{"formula": "strontium oxide (SrO)", "sg": "P6₃/mmc, hexagonal", "xc": "HSE06", "calculated least direct gap [eV]": 4.93, "measured": "SrO (NaCl structure, Fm-3m): smallest direct gap 5.79 eV (2 K, at X)"}
{"formula": "lithium aluminate (LiAlO₂)", "sg": "Pna2₁, orthorhombic", "xc": "r2SCAN", "calculated least direct gap [eV]": 6.03}
{"formula": "Cu₂CdGeSe₂S₂", "sg": "C2, monoclinic", "xc": "HSE06", "calculated least direct gap [eV]": 1.20}
{"formula": "Ta₂Ru₄ZnSn", "sg": "R-3m, rhombohedral", "xc": "HSE06", "calculated least direct gap [eV]": 0.56, "density [g/cm³]": 13.10, "energy above competing phases [meV/atom]": -137}
{"formula": "Zn4GeAs4", "sg": "P1", "xc": "HSE06", "calculated least direct gap [eV]": 0.41}
{"formula": "BaPTe₃", "sg": "P2₁/c, monoclinic", "xc": "HSE06", "calculated least direct gap [eV]": 1.97}
{"formula": "Ga₄AsP₃", "sg": "P-43m, cubic", "xc": "HSE06", "calculated least direct gap [eV]": 1.94, "calculated band gap with spin-orbit coupling [eV]": 1.88, "measured": "GaP0.75As0.25 (alloy, F-43m): band gap 2.12 eV (300 K, indirect, single-crystal epitaxial film, optical measurement)"}
{"formula": "AgGaSnSiP₄", "sg": "I-4, tetragonal", "xc": "HSE06", "calculated least direct gap [eV]": 1.07, "calculated band gap with spin-orbit coupling [eV]": 1.01}
{"formula": "Be₂GeSiN₄", "sg": "Pc, monoclinic", "xc": "HSE06", "calculated least direct gap [eV]": 6.11, "calculated band gap with spin-orbit coupling [eV]": 6.07}
{"formula": "LiTiWCo2As3", "sg": "P3m1", "xc": "HSE06", "calculated least direct gap [eV]": 1.40}
{"formula": "AuSbTe", "sg": "P2₁2₁2₁, orthorhombic", "xc": "HSE06", "calculated least direct gap [eV]": 0.59}
{"formula": "CdV₄O₁₁", "sg": "Cmcm, orthorhombic", "xc": "HSE06", "calculated least direct gap [eV]": 3.70}
{"formula": "ZnBiAs", "sg": "P4₁2₁2, tetragonal", "xc": "HSE06", "calculated least direct gap [eV]": 0.72}
{"formula": "Rb2SiO3", "sg": "Cmcm", "xc": "r2SCAN", "calculated least direct gap [eV]": 4.24}
{"formula": "Rb4Hf2(O2)F10", "sg": "Pnnm", "xc": "HSE06", "calculated least direct gap [eV]": 6.26}
{"formula": "Cd3Se2S", "sg": "Cc", "xc": "HSE06", "calculated least direct gap [eV]": 1.69}
{"formula": "SrHfGeO₅", "sg": "C2/c, monoclinic", "xc": "HSE06", "calculated least direct gap [eV]": 5.47, "calculated band gap with spin-orbit coupling [eV]": 5.46}
{"formula": "RbPd₂Te₃", "sg": "R-3m, rhombohedral", "xc": "HSE06", "calculated least direct gap [eV]": 0.57}
{"formula": "Ca₂BiTaO₆", "sg": "P2₁, monoclinic", "xc": "HSE06", "calculated least direct gap [eV]": 4.71}
{"formula": "TlLaO₃", "sg": "P6₃cm, hexagonal", "xc": "HSE06", "calculated least direct gap [eV]": 2.48}
{"formula": "Hg₃Zn₄Se₇", "sg": "P6₃, hexagonal", "xc": "HSE06", "calculated least direct gap [eV]": 1.19}
{"formula": "Li₂CaSi", "sg": "Fm-3m, cubic", "xc": "HSE06", "calculated least direct gap [eV]": 0.37}
{"formula": "Si₂CS₂", "sg": "I-4m2, tetragonal", "xc": "r²SCAN+D4", "calculated least direct gap [eV]": 1.44}
{"formula": "Y2Te3", "sg": "Immm", "xc": "r²SCANh", "calculated least direct gap [eV]": 2.11, "density [g/cm³]": 5.20, "energy above competing phases [meV/atom]": 27}